DFT results

| Crystal | System | Method | Remark | N 1s core-electron binding energy (CEBE) relative to that of N with 2 C and one Hf as bonded neighbors in the free TEMAH molecule [eV] |
|---|---|---|---|---|
| clean m-HfO2(-111) | N atom (bonded to 2 C and Hf, and to Hf of the surface; one of 2 alike) of intact adsorbed Hf(NEtMe)4, coverage 0.76 per nm² | PBEsol ΔSCF on r2SCAN+rVV10 geometries | not checked against measurements | -0.03 |